DFT results

With GGA-PBEsol, we obtain for CdTiO₃ (cadmium titanium oxide) [R3c] a lowest ω_opt(Γ) (< 0 if imaginary) of 93.53 1/cm, a relative permittivity ε_r (electronic contribution, averaged over directions) of 6.400, an isotropically averaged refractive index n(λ → ∞) of 2.530 and a double refraction (n_e − n_o) of -0.174.
With LDA, we obtain for In₄AsPSb₂ [I-4] (+1% uniaxial strain along [001]) an atomic volume of 29.7 Å^3/atom.
With GGA-PBEsol, we obtain for Fe₂Si (diiron silicide) [P-3m1] (+1% biaxial strain in the (0001) plane) a lowest ω_opt(Γ) (< 0 if imaginary) of 216.6 1/cm.
Calculations on Fe₃Al₂Pb [P-3m1] with GGA-PBEsol yield an atomic volume of 13.0 Å^3/atom.
Calculations on Cd₂Mg₂STe₃ [P3m1] with PET-OMAD-S (machine-learned potential) yield a formation energy from the elements of -0.68 eV atom⁻¹.
With MACE-MPA-0 (machine-learned potential), we obtain for MgAl₂TiO₆ [R3] (-1.2% uniaxial strain along [0001]) an atomic volume of 9.5 Å^3/atom.
As measured, In0.5Al0.5P (alloy, F-43m) has a smallest direct gap of 2.61 eV (film, 6e+17 carriers per cm³, p-type cladding layer in laser structure, photoreflectance). Calculations on CuPt-type In₀.₅Al₀.₅P (at 1.5 GPa) with r²SCAN yield a computed electronic band gap of 1.64 eV.
Calculations on In3AlS6 [Cm] (at 4 GPa) with DD-RSH-CAM yield a computed electronic band gap of 1.70 eV.